TM gives a Rh-on-Si substitution in B20 cobalt monosilicide (substituted fraction x = 1/16) a computed energy gap between occupied and unoccupied states of 0.000 eV.

optB88-vdW gives As substituting for Se in a sheet of GeSSe (8.33% As) a computed energy gap between occupied and unoccupied states of 0.000 eV.

r²SCAN predicts that Ag2GeSeTe2 (Cm) has a computed energy gap between occupied and unoccupied states of 0.169 eV.

AM05 gives a Bi-on-Sb substitution in BaSrAgSb (F-43m) (substituted fraction x = 1/8) a computed energy gap between occupied and unoccupied states of 0.146 eV.

HSE06 predicts that neutral antisite Ca on the Sb sublattice in CaSb (P6_3/mmc) (supercell size: 32 atoms) has a computed energy gap between occupied and unoccupied states of 0.000 eV.

PBE0-1/3 predicts that a Ta-on-W substitution in triclinic copper(II) tungstate (substituted fraction x = 1/4) (remark: not the ground state) has a computed energy gap between occupied and unoccupied states of 2.809 eV, a net spin magnetisation per cell of 3 μB and a largest single-site spin moment (m_max) of 0.818 μB.

vdW-DF2 predicts that In7AlPAs7 (Pmm2) has a computed energy gap between occupied and unoccupied states of 0.000 eV.

PBEsol predicts that a P-on-O substitution (site 2 of 3) in Al4CO4 (aluminium tetraoxycarbide) (Cmc2_1) (substituted fraction x = 1/16) has a computed energy gap between occupied and unoccupied states of 0.000 eV.

r2SCAN+D3(BJ)-ATM predicts that a neutral Ga monovacancy (site 1 of 2) in InGaN2 (Pc) (supercell size: 32 atoms) has a computed energy gap between occupied and unoccupied states of 0.034 eV.

r²SCAN gives a Ga-on-Si substitution (site 3 of 8) in 24R-carborundum (12.5% Ga-doped) a computed energy gap between occupied and unoccupied states of 0.000 eV.

HSE06 gives an Er-on-Nb substitution in wolframite-type scandium orthoniobate (P2/c) (substituted fraction x = 1/4) a computed energy gap between occupied and unoccupied states of 0.288 eV, a net spin magnetisation per cell of 5 μB and a largest single-site spin moment (m_max) of 3.239 μB.

HSE06 predicts that Zr substituting for Hg in HgTe (P3221) (1 in 12) has a computed energy gap between occupied and unoccupied states of 0.000 eV.

HSE06 predicts that neutral antisite Se on the Pb sublattice in Pb2SeTe (I4_1/amd) (supercell size: 32 atoms) (remark: doubtful: the moment doesn't fit the electron count, so bands are partly filled on this k-mesh) has a computed energy gap between occupied and unoccupied states of 0.000 eV, a net spin magnetisation per cell of 1 μB and a largest single-site spin moment (m_max) of 0.360 μB.

HSE12s gives a Re-on-Zr substitution in reidite (zirconium orthosilicate) (I4_1/a) (substituted fraction x = 1/8) a computed energy gap between occupied and unoccupied states of 3.289 eV, a net spin magnetisation per cell of 1 μB and a largest single-site spin moment (m_max) of 0.668 μB.

PBEsol predicts that a neutral Cs monovacancy in Cs2SnHgBr6 (Fm-3m) (supercell size: 40 atoms) has a computed energy gap between occupied and unoccupied states of 0.000 eV.

GW (G0W0 from r2SCAN) predicts that a neutral F monovacancy in CsNaPbF6 (P312) (supercell size: 27 atoms) has a computed energy gap between occupied and unoccupied states of 3.968 eV.

HISS predicts that a neutral Si monovacancy (4-fold site) in HfTiNi2Si2 (R3m) (supercell size: 24 atoms) has a computed energy gap between occupied and unoccupied states of 0.090 eV.

vdW-DF2 predicts that a Pb-on-In substitution (site 2 of 4) in In4Ga3P3Sb4 (P1) (substituted fraction x = 1/8) has a computed energy gap between occupied and unoccupied states of 0.000 eV.

HSE06 gives Sr substituting for Y in fergusonite YNbO4 (C2/c) (1 in 8) a computed energy gap between occupied and unoccupied states of 0.000 eV.

DSH gives a neutral Pd vacancy in PdZnF4 (I-4) (24-atom cell) a computed energy gap between occupied and unoccupied states of 2.544 eV and a largest single-site spin moment (m_max) of 0.768 μB.

SCAN+rVV10 gives a S-on-P substitution (next to 1 Al and 3 Ga) in Ga7AlN6P2 (Cm) (substituted fraction x = 1/4) a computed energy gap between occupied and unoccupied states of 0.000 eV.

vdW-DF2 predicts that In6AlAs4Sb3 (Cm) has a computed energy gap between occupied and unoccupied states of 0.000 eV.

HSE06+D3(BJ) predicts that a P-on-O substitution in AsOF (P2_1/c) (25% P-doped) has a computed energy gap between occupied and unoccupied states of 0.000 eV.

N12 gives Pb substituting for Fe in FeVO4 (Pnc2) (1 in 4) (remark: not the ground state) a computed energy gap between occupied and unoccupied states of 0.000 eV.

HSE06 gives an Ag-on-Zn substitution in ZnSnAsSb (I2_12_12_1) (substituted fraction x = 1/10) (remark: doubtful) a computed energy gap between occupied and unoccupied states of 0.000 eV.

optB86b-vdW predicts that C substituting for Ge (site 8 of 8) in Sn3Ge8Si (Cm) (1 in 24) has a computed energy gap between occupied and unoccupied states of 0.000 eV.

WC gives BaSrAg2Sb2 (P-3m1) a computed energy gap between occupied and unoccupied states of 0.046 eV.

GW (G0W0 from r2SCAN) gives a neutral native Ge interstitial in CaAg2GeF8 (Cmmm) (supercell size: 24 atoms) a computed energy gap between occupied and unoccupied states of 2.472 eV.

PBEsol predicts that a P-on-O substitution (site 2 of 3) in Ba2WO3F4 (Cc) (substituted fraction x = 1/12) has a computed energy gap between occupied and unoccupied states of 0.263 eV.

r2SCAN+D3(BJ)-ATM predicts that an As-on-Bi substitution in Y4Sb3Bi (Pm-3m) (substituted fraction x = 1/4) has a computed energy gap between occupied and unoccupied states of 0.000 eV.

PBEsol gives a Hg-on-In substitution in LiInPb2O6 (R3) (substituted fraction x = 1/4) a computed energy gap between occupied and unoccupied states of 0.000 eV.

r²SCAN predicts that a Ge-on-N substitution in Al3NP2 (Imm2) (substituted fraction x = 1/9) has a computed energy gap between occupied and unoccupied states of 0.000 eV.